DFT results

- Sc2ZrCo3 (P4/mmm), (101) face, 11.8 Å thick layer: HSEsol total magnetic moment per atom 0.3 μ_B/atom